formula	symmetry	system	method	surface energy [J/m2]
Zr4TiSiSb2	I4/mcm	(210) surface	r2SCAN	1.7